Simulation summary

With r²SCAN, we obtain for Ca₂CuRh₃O₈ (Cm) a rigidity modulus of 33.8 GPa, a Young's modulus of 93.0 GPa, a Poisson ratio of 0.38, a volumetric mass density of 5.44 g/cm^3, an incompressibility K of 116 GPa and a universal anisotropy of 2.3.

Calculations on Ca₁₉Ag₈N₇ (Fm3̄m) with r²SCAN yield a rigidity modulus of 22.0 GPa, a Young's modulus of 57.2 GPa, a Poisson ratio of 0.30, a volumetric mass density of 3.77 g/cm^3, an incompressibility K of 47.7 GPa and a universal anisotropy of 0.18.

With r²SCAN, we obtain for TiVPt₆ (P4/mmm) a rigidity modulus of 115 GPa, a Young's modulus of 300 GPa, a Poisson ratio of 0.30, a volumetric mass density of 17.6 g/cm^3, an incompressibility K of 253 GPa and a universal anisotropy of 0.35.

With r²SCAN, we obtain for Na2HTeSO5F3 (P21/c) a rigidity modulus of 15.3 GPa, a Young's modulus of 39.9 GPa, a Poisson ratio of 0.31, a volumetric mass density of 3.49 g/cm^3, an incompressibility K of 33.4 GPa and a universal anisotropy of 0.64.